First-principles data

InGa₅Sb₃As₃ (space group P3m1) was studied in r2SCAN (remark: without LO-TO splitting), where its maximum zone-center phonon frequency (no LO-TO splitting) equals 253 cm^-1.

Within r2SCAN, NaZn₂GaO₄ (space group I4̄2m) ((110)-plane biaxial strain: +2%, cell clamped out of plane) (remark: without LO-TO splitting) is found to have a maximum zone-center phonon frequency (no LO-TO splitting) of 629 cm^-1.

Within PBEsol, NaAgCdSiO4 (space group I-4) (remark: without LO-TO splitting) is found to have a maximum zone-center phonon frequency (no LO-TO splitting) of 848 cm^-1.

TlCdRhCl₆ (space group P312) (-1% (101̄0) biaxial strain) was studied in PET-OMAD-S (machine-learned potential) (remark: without LO-TO splitting), where its maximum zone-center phonon frequency (no LO-TO splitting) equals 314 cm^-1.

Within SevenNet-l3i5 (machine-learned potential), NaLiO₂ (space group P6̄m2) (remark: without LO-TO splitting) is found to have a maximum zone-center phonon frequency (no LO-TO splitting) of 714 cm^-1.

InAlPAs (space group Pmm2) was studied in GFN1-xTB (tight binding) (remark: without LO-TO splitting), where its maximum zone-center phonon frequency (no LO-TO splitting) equals 396 cm^-1.

Zr₂P₂O (space group C2/m) (-2% (100) biaxial strain) was studied in PBEsol (remark: without LO-TO splitting), where its maximum zone-center phonon frequency (no LO-TO splitting) equals 599 cm^-1.

Within PET-OMat-S (machine-learned potential), NaGaAs (space group C2/m) (remark: without LO-TO splitting) is found to have a maximum zone-center phonon frequency (no LO-TO splitting) of 238 cm^-1.

Cd₃HgZn₂Te₆ (space group Cm) (+1% (100) biaxial strain) was studied in PBEsol (remark: without LO-TO splitting), where its maximum zone-center phonon frequency (no LO-TO splitting) equals 175 cm^-1.

Within PBEsol, Sc₂FeAuC (space group P4/mmm) (external pressure of 4 GPa) (remark: without LO-TO splitting) is found to have a maximum zone-center phonon frequency (no LO-TO splitting) of 869 cm^-1.

strontium scandate (SrSc₂O₄) (space group P2₁/m) was studied in PBEsol (remark: without LO-TO splitting), where its maximum zone-center phonon frequency (no LO-TO splitting) equals 573 cm^-1.

Within PET-OMAD-S (machine-learned potential), W₃Mo₅ (space group C2) (remark: without LO-TO splitting) is found to have a maximum zone-center phonon frequency (no LO-TO splitting) of 257 cm^-1.